DFT results

Compound, Symmetry, Case, Theory, Remark, me* [m_e]
Al2SeS, "R3m, rhombohedral", -, DFT-LDA, -, 0.44
ScInN2, Pmm2, -1.5% biaxial strain in the (001) plane, DFT (PBEsol), -, 0.41
InFe3O6, R3, -, DFT-LDA, doubtful, 3.94
cubic indium digermanate, -, +3.6% biaxial strain in the (001) plane, r2SCAN meta-GGA, -, 0.19
VOF3, Pnc2, +1.5% biaxial strain in the (100) plane, PBE+D3(BJ), doubtful, 5.57
Hf3SSe5, "R3, rhombohedral", -0.5% biaxial strain in the (0001) plane, rev-vdW-DF2, -, 0.42
SrSiS2F2, "Pmn21, orthorhombic", -, rev-vdW-DF2, -, 0.53
tetragonal strontium tin oxide, -, +2.25% uniaxial strain along [001], DFT (PBEsol), -, 0.29